Crystal & Space group & Case & Functional & Remark & Result & experimental value \\
\hline
orthorhombic ZnSiN2 & Pna21 & (100) surface, 10.5 Å film & HSE06@PBE & - & calculated direct gap Eg,dir 3.481 eV & - \\
Fe2CoPd & P4/mmm & - & GGA-PBEsol & - & elastic constant C11 303.9 GPa; elastic constant C12 99.40 GPa; elastic constant C13 167.7 GPa; elastic constant C33 265.3 GPa; elastic constant C44 106.4 GPa & - \\
PtSeTe & P3m1 & neutral Pt-on-Se antisite, 27-atom cell, from the pure elements & SCAN & doubtful: it includes the strain energy of another functional's geometry & E_f 0.48 eV & - \\
NbTa₅N₆ & Cm & neutral tantalum-site vacancy (site 1 of 4), 24-atom cell & GGA-PBE & - & average outward relaxation of the first-neighbor shell around the defect 0.073 Å; greatest distance moved by any host atom 0.131 Å & - \\
In₂CO & R3m & (112̄0) surface, 3.7 Å film & WC & - & valence band maximum below the vacuum level 4.98 eV & - \\
Si6C5Ge & Pmm2 & neutral C vacancy (site 1 of 3), 48-atom cell, from the pure elements & r²SCAN & - & E_f 3.45 eV & - \\
trigonal SbI₃ & - & - & r²SCAN+D3(BJ) & - & cell parameter a 7.446 Å; cell parameter along the c axis 20.81 Å; volumetric mass density 5.011 g/cm^3; average distance from each atom to its closest neighbor 3.001 Å; average interlayer spacing 6.937 Å & a = 7.5, c = 20.93 Å (DO5), density 4.917 g/cm³ (hexagonal, 290 K) \\
ScH₂Cl & P6/mmm & (112̄0) surface, 7.1 Å film & PET-OMat-S (machine-learned potential) & - & E_surf 0.42 J/m^2 & - \\
MgZn2O3 & P21 & neutral O vacancy (next to 4 Zn), 24-atom cell, from the pure elements & GGA-PBE & - & E_f 3.80 eV & - \\
4H-SiC & P6₃mc & phosphorus replacing silicon (site 2 of 2), under +1.2% of biaxial strain in the (0001) plane, 1 in 16 & GGA-PBE & - & energy of substitution 2.00 eV & - \\
Heusler Ru₂AlTi & Fm3̄m & neutral aluminum-site vacancy, 32-atom cell & GGA-PBEsol & - & average outward relaxation of the first-neighbor shell around the defect -0.018 Å; greatest distance moved by any host atom 0.018 Å & - \\
β-LiPb & Pm-3m & (110) surface, 9.9 Å film & GGA-PBEsol & - & work function φ 3.74 eV & - \\